Calculated properties

With transition-state theory on r²SCAN+rVV10, we obtain for the reaction ZrCp(NMe2)3 → Zr(C5H5)(NMe2)2* + NMe2* (ZrCp(NMe2)3 = (cyclopentadienyl)tris(dimethylamido)zirconium) on TiN(100) (clean surface) (1.16 nm² supercell, gas pressure 10 Pa) (remark: this method missed its lab check on sticking probabilities; a higher saddle may lie on the way; a structure isn't fully relaxed; crowded by its periodic images) an activation energy of the reaction from the adsorbed state, from the local Arrhenius slope at 250 °C of 0.79 eV, a log10(ν / s⁻¹) of the reaction out of the adsorbed state at 250 °C of 12.4, a log k (base 10, k in s⁻¹) for the surface reaction from the adsorbed state at 250 °C of 4.8, a log10 of the backward rate constant (s⁻¹) at 250 °C of -0.7 and a log₁₀ of the forward reaction rate per surface site (s⁻¹) at 250 °C, back reaction ignored of 4.0.
Calculations on the reaction Ru(tmm)(CO)3 → Ru(tmm)(CO)2* + CO* (Ru(tmm)(CO)3 = tricarbonyl(trimethylenemethane)ruthenium) at a full inhibitor layer of butylsilane (bound by SiH3(nBu) → SiC4H10* + H2; 6.3 per nm²) on bare Ru(0001) (1.57 nm² cell, gas at 10 Pa) with transition-state theory on r²SCAN+rVV10 (remark: not checked against measurements; from a constrained structure, not a true saddle; other bonds change too; the inhibitors move aside, over an unknown barrier; the reference layer relaxed to a lower form; with estimated vibrations) yield an activation energy of the reaction from the adsorbed state, from the local Arrhenius slope at 250 °C of 6.84 eV, a log10(ν / s⁻¹) of the reaction out of the adsorbed state at 250 °C of 12.5, a log k (base 10, k in s⁻¹) for the surface reaction from the adsorbed state at 250 °C of -53.5 and a log10 of the reaction probability at 250 °C of -68.4.
With transition-state theory on HSE06-D3(BJ)//r²SCAN+rVV10, we obtain for the reaction O-[C3H9Si]* + MoO2Cl2 → O-MoOCl2(O[C3H9Si])* at a full inhibitor layer of (dimethylamino)trimethylsilane (bound by SiMe3(NMe2) + H* → SiC3H9* + C2H7N; 3.1 per nm²), less one molecule per cell, on hydroxylated monoclinic HfO2(-111), with 2.3 terminal OH and 2.3 bridging OH per nm² (1.31 nm² cell, gas at 10 Pa) (remark: not checked against measurements; a higher saddle may lie on the way; the reference layer relaxed to a lower form; with estimated vibrations) an activation energy of the reaction from the adsorbed state, from the local Arrhenius slope at 400 °C of 0.93 eV, a log k (base 10, k in s⁻¹) for the surface reaction from the adsorbed state at 400 °C of 6.3, a log10 of the backward rate constant (s⁻¹) at 400 °C of 6.7 and a log₁₀ of the forward reaction rate per surface site (s⁻¹) at 400 °C, back reaction ignored of 4.2.
Calculations on the reaction Cl* + Hf(NEtMe)4 → NEtMe* + HfCl(NEtMe)3 (Hf(NEtMe)4 = tetrakis(ethylmethylamido)hafnium) on Cl-terminated α-cristobalite SiO$_{2}$(101) (4.9 Cl/nm²) (1.63 nm² supercell, gas pressure 10 Pa) with transition-state theory on HSE06-D3(BJ)//r²SCAN+rVV10 (remark: r2SCAN+rVV10 missed its lab check on sticking probabilities; a lower path may exist) yield an activation energy of the reaction from the adsorbed state, from the local Arrhenius slope at 250 °C of 1.03 eV, a log k (base 10, k in s⁻¹) for the surface reaction from the adsorbed state at 250 °C of 1.0, a log10 of the backward rate constant (s⁻¹) at 250 °C of 8.1 and a log10 of the reaction probability at 250 °C of -11.5.
With transition-state theory on r²SCAN+rVV10, we obtain for the reaction LaCp3 → C15H14La* + H* (by C-H scission; LaCp3 = tris(cyclopentadienyl)lanthanum) at a full inhibitor layer of aniline (bound by aniline → C6H6N* + ½ H2; 2.7 per nm²), less one molecule per cell, on bare W(110) (1.48 nm² cell, gas at 10 Pa) (remark: not checked against measurements; with estimated vibrations) an activation energy of the reaction from the adsorbed state, from the local Arrhenius slope at 250 °C of 0.49 eV, a log10(ν / s⁻¹) of the reaction out of the adsorbed state at 250 °C of 13.1, a log k (base 10, k in s⁻¹) for the surface reaction from the adsorbed state at 250 °C of 8.4, a log10 of the backward rate constant (s⁻¹) at 250 °C of 3.3 and a log10 of the reaction probability at 250 °C of 0.0.
Calculations on the reaction TiI4 → TiI3* + I* at a full inhibitor layer of aniline (bound by aniline → C6H6N* + ½ H2; 5.4 per nm²), less one molecule per cell, on clean Cu(111) surface (1.48 nm² supercell, gas pressure 10 Pa) with transition-state theory on r²SCAN+rVV10 (remark: not checked against measurements; with estimated vibrations) yield an activation energy of the reaction from the adsorbed state, from the local Arrhenius slope at 400 °C of 0.67 eV, a log10(ν / s⁻¹) of the reaction out of the adsorbed state at 400 °C of 13.1, a log k (base 10, k in s⁻¹) for the surface reaction from the adsorbed state at 400 °C of 8.1, a log10 of the backward rate constant (s⁻¹) at 400 °C of 5.0 and a log₁₀ of the forward reaction rate per surface site (s⁻¹) at 400 °C, back reaction ignored of -2.9.